compound, space group, theory, result
MoW₃Te₄Se₄, No. 156, r2SCAN+rVV10, me* in the ab plane 0.47 m₀
C17H16N2O4S, P-1, r2SCAN+rVV10, [11̄0]-direction electron mass 1.5 m₀; electron effective mass me* at 13° to [111] 33 m₀; electron effective mass me* at 11° to [111̄] 50 m₀
BiLi₂RbI₆, No. 148, r2SCAN+rVV10, me* in the ab plane 2.3 m₀; me*[001] 5.6 m₀
ZrAgNaCl₆, No. 163, r2SCAN+rVV10, me* in the ab plane 3.7 m₀